DFT results

r2SCAN+U predicts that CuCo₃(PO₄)₄ (space group #6) (temperature: 600 K) has a frequency below which heat is carried (50%) of 68 cm-1 and a frequency below which heat is carried (90%) of 220 cm-1.